DFT results

At the r2SCAN+rVV10 level, tetragonal BaSrHf₂O₆ (space group P4/mmm) (+1.5% isotropic strain within the (001) plane) shows a mean atomic volume of 14.4 A^3/atom.
At the PET-OMAD-S (machine-learned potential) level, cubic Ba₂ZrTiO₆ (space group Fm-3m) (P = 10 GPa) shows a mean atomic volume of 12.8 A^3/atom.